Computed values

## delafossite CoO2Pd (R-3m), +1% biaxial strain parallel to (0001)
DFT (LDA) results
atomic volume: 9.9 Å3/atom